First-principles data

Task: estimate the PBEsol on HSE06 geometries result for Au on Si's site in beta-Si3N4 (P63/m) (charge +1, spin 1, about C1 symmetry, nucleus: N with 2 Si at 1.69 to 1.70 Å and 1 Au at 2.14 Å, 3.14 Å from the atom with the most spin).
Answer: isotropic ¹⁴N hyperfine coupling a 15.5 MHz, axial ¹⁴N hyperfine coupling b (A∥ = a + 2b) 6.50 MHz, quadrupole coupling eQVzz/h of ¹⁴N 2.99 MHz and net spin on the atom (in its Voronoi cell) 0.342 electrons